Q: What does HSE06 give for the Ge_Al–C_O complex in alpha-aluminum(III) oxide (charge +1, spin 1, about C1 symmetry, nucleus: Al with 5 O at 1.79 to 1.99 Å and 1 C at 2.19 Å, 2.19 Å from the atom with the most spin) (remark: the sign means little, as η is near 1)?
A: The quadrupole coupling eQVzz/h of ²⁷Al is 4.05 MHz and the field-gradient asymmetry η is 0.92.